At the PET-OMAD-S (machine-learned potential) level, Ta$_{5}$Ge$_{2}$C$_{3}$ (R$\bar{3}$m) shows a bulk modulus K of 213 GPa. According to PBEsol, intermetallic LaCo (P6$_{3}$/mmc) ((0001)-plane biaxial strain: +0.5%) (remark: doubtful) has a net magnetic moment μ of 0.27 μB/atom. According to HSEsol, tungsten ruthenium cobalt silicide (WRuCoSi$_{3}$) (Pmm2) has a theoretical E$_{g}$ of 0.00 eV. At the vdW-DF2 level, COS (R3m) shows a bulk modulus K of 8 GPa. According to HSE06, PbTiAs2O8 (C2/m) has a volume per atom of 14.3 Å³ per atom. At the PBEsol level, Sr$_{3}$Si$_{2}$SnGe (Imm2) shows a volume per atom of 27.1 Å³ per atom. At the r²SCAN-L level, NdOI (P4/nmm) shows a net magnetic moment μ of 1.00 μB/atom. According to vdW-DF3-opt1, Sc$_{2}$AsSe (Pmmn) (remark: doubtful: it includes the strain energy of another functional's geometry) has an E$_{form}$ of -1.65 eV per atom. At the PBEsol level, Rh8Co (I4/mmm) (at 8 GPa) shows a net magnetic moment μ of 0.14 μB/atom. According to PBEsol, spinel zinc gallium oxide (uniaxially strained by +1.6% along [001], zero transverse strain) has a CBM effective mass of 0.23 m0. At the PBEsol level, intermetallic Zr$_{3}$Co$_{2}$Ga$_{3}$ (P$\bar{6}$2m) shows an E$_{form}$ of -0.57 eV per atom. At the HSE06+BSE level, wurtz-stannite MgCu$_{2}$SiS$_{4}$ ((100)-plane biaxial strain: +1.5%) shows a BSE refractive index at 589 nm of 2.606. According to MN12-SX, K3NaAg2SbBi (P1) has a theoretical E$_{g}$ of 1.43 eV. At the rVV10 level, Co2Ga2Se5 (P-3m1) (at 4.5 GPa) (remark: doubtful) shows a near-Fermi-level density of states (DOS, window half-width ≈ 0.2 eV) of 0.271 states/eV per atom. According to r2SCAN, chromium nickel gallium carbide (Cr$_{4}$NiGaC$_{2}$) (P$\bar{6}$m2) (uniaxial strain ε = +0.75% along [11$\bar{2}$0]) has a near-Fermi-level density of states (DOS, window half-width ≈ 0.2 eV) of 0.960 states/eV per atom, an energy relative to the unstrained structure of 0.566 meV per atom and a tension-positive uniaxial stress of 2.337 GPa. According to LDA, AlGa2N2P (P3m1) has a near-Fermi-level density of states (DOS, window half-width ≈ 0.2 eV) of 0.059 states/eV per atom. According to r²SCAN+rVV10, Sr2FeCuO4 (C2/m) (at 4.5 GPa) has a maximum site-projected spin moment of 2.550 μ_B. At the r2SCAN level, MgIrLi2 (I4/mmm) shows a volume per atom of 14.5 Å³ per atom. At the r2SCAN level, strontium thallium selenide (Sr$_{2}$Tl$_{2}$Se$_{5}$) (Ima2) shows an E$_{form}$ of -1.09 eV per atom. At the r2SCAN level, Na$_{2}$Li$_{2}$MgZnTe$_{4}$ (Cm) (uniaxial strain ε = +2.4% along [010]) shows a theoretical E$_{g}$ of 1.56 eV. At the N12 level, Mg4La2PtAg (Amm2) shows an E$_{form}$ of -0.40 eV per atom. According to PBEsol, calcium copper telluride (CaCu$_{2}$Te$_{2}$) (P$\bar{3}$m1) has a CBM effective mass of 0.42 m0. At the PBEsol+D3 level, C$_{16}$H$_{14}$IN$_{3}$S$_{2}$ (P1) (remark: doubtful) shows a hole effective mass m$_{h}$* harmonically averaged over directions of 7.833 m0. According to r²SCAN+D3(BJ), C22H32O4 (P-1) has an E$_{form}$ of -0.20 eV per atom.